First-principles data

Formula & Case & Functional & Remark & Result \\
\hline
[RuF(OH)(H$_{2}$O)$_{4}$]²⁺(aq) & octahedral triplet, two unpaired electrons & ωB97M-V/SMD//B3LYP-D4 with no outer waters & - & WBO(Ru–F) 0.57; Ru–OH Wiberg bond index 0.94; lowest Ru–O(H2O) WBI 0.38; maximum Ru–OH₂ Wiberg bond index 0.40 \\
aqueous [RuF(OH)5]²⁻ & octahedral, triplet & ωB97M-V/SMD//B3LYP-D4 with no outer waters & a species may have a lower form & WBO(Ru–F) 0.40; smallest WBI between Ru and coordinated OH⁻ 0.51; largest Ru–O(hydroxo) Wiberg bond index 0.62 \\